Calculated properties

| Crystal | Space group | Case | lab value | Method | Remark | Result |
|---|---|---|---|---|---|---|
| rhombohedral LiF | R-3m, No. 166 | - | - | r²SCAN | the crystal is unstable | oxidative decomposition voltage relative to lithium metal 6.28 V |
| rhombohedral Sc2CBr | R-3m, No. 166 | partner: Mg(0001) | - | PBEsol | - | work of adhesion to Mg(0001) (PBEsol) 1.74 J/m² |
| monoclinic Fe3CoO6 | C2, No. 5 | - | - | r²SCAN+U | - | mass per unit volume 5.33 g/cc; signed distance to the hull of all other phases (positive above) 41 meV/atom |
| monoclinic HfLi2O3 | C2/m, No. 12 | - | - | HSE06 | - | calculated band gap 6.25 eV |
| tetragonal Fe2RaAs2 | I4/mmm, No. 139 | - | - | r²SCAN | - | misfit strain for the best symmetry-preserving match to Fe(001) 0.7 %; minimal coincident interface area (MCIA) with Fe(001) at 2% tolerance 16 Å²; ε_misfit on Fe(001) (best simple lattice match) 0.7 % |
| tetragonal SrZnC2O6 | P-4n2, No. 118 | species: CO2, start: crystal | - | r²SCAN | the crystal is unstable | energy required to liberate one CO2 molecule 0.22 eV per molecule |
| CaMgFeAs2 | P3m1 | - | - | r²SCAN | - | cell volume per atom 21.7 A^3/atom |
| alpha-YSF | - | - | - | r²SCAN | - | formation energy per atom -3.35 eV atom⁻¹ |
| CsCl-type OsHf | - | - | - | r²SCAN | - | incompressibility 237 GPa |
| rhombohedral VCrO3 | R3c, No. 161 | - | - | r²SCAN+U | - | cell volume per atom 9.9 A^3/atom |
| scheelite WSrO4 | I41/a, No. 88 | - | density = 6.354 g/cm³ (scheelite) | r²SCAN | - | mass per unit volume 6.33 g/cc; signed distance to the hull of all other phases (positive above) -122 meV/atom; cohesive energy Ec 6.41 eV atom⁻¹ |
| tetragonal Co2CuO4 | I41/amd, No. 141 | - | - | r²SCAN | - | maximum local moment m_max 0.52 μB; saturation magnetic polarisation Js 0.00 T; magnetic energy difference ΔE = E_other − EFM (lowest-energy other order) -9 meV per magnetic atom |
| tetragonal MnKSb | P4/nmm, No. 129 | - | - | PBE | - | magnetization M 0.00 μB/atom |
| orthorhombic GaMn2NaO4 | Pmn21, No. 31 | - | - | r²SCAN | - | minimal coincident interface area (MCIA) with Ni(001) at 2% tolerance 121 Å²; ε_misfit on Ni(001) (best simple lattice match) 13.9 % |
| cubic MnV | Pm-3m, No. 221 | - | - | PBEsol | - | G 130 GPa; tensile modulus 335 GPa |
| Mn6NiZnSn | P3m1 | - | - | r²SCAN | - | formation energy per atom -0.07 eV atom⁻¹ |
| trirutile Fe2LiF6 | P42nm, No. 102 | - | - | r²SCAN+U | - | formation energy per atom -2.74 eV atom⁻¹ |
| Ni2In-type MnCoSi | P63/mmc | - | - | r²SCAN | - | magnetization M 0.00 μB/atom |
| Li2BaCl4 | I422 | partner: Li(001) | - | PET-OMAD, on a structure that it relaxed and DFT didn't | - | MLIP work of adhesion Wad with Li(001) (MLIP-relaxed structure, no DFT relaxation) 0.25 J/m²; Wad/W_coh with Li(001) (MLIP energies and geometry, not DFT-relaxed) 0.30; ML-potential excess energy per unit area of the interface with Li(001) (relaxed with the same potential only, not with DFT) 0.32 J/m² |
| monoclinic ThLi2O3 | C2/c, No. 15 | - | - | HSE06 | - | calculated min. direct gap 5.15 eV |
| Mn2BiP | P63/mmc | - | - | r²SCAN | - | formation energy per atom -0.25 eV atom⁻¹ |
| tetragonal BaLaO4B | P-421m, No. 113 | - | - | r²SCAN | - | mass per unit volume 5.30 g/cc; signed distance to the hull of all other phases (positive above) 93 meV/atom; cohesive energy Ec 6.53 eV atom⁻¹ |
| tetragonal MnLaSbO | P4/nmm, No. 129 | - | - | r²SCAN+rVV10 | - | mass per unit volume 6.47 g/cc; signed distance to the hull of all other phases (positive above) -103 meV/atom; cohesive energy Ec 5.38 eV atom⁻¹ |
| monoclinic Co3Be4S7 | C2, No. 5 | - | - | r²SCAN | - | calculated min. direct gap 1.49 eV |